According to GGA-PBEsol, BaCaTi₂O₆ (P4/mmm) (remark: doubtful) has a mh* (harmonic average over directions) of 1.154 m0.
At the HSE06@PBE level, SnSiO4 (P21) (at 5 GPa) shows a calculated band gap of 4.13 eV.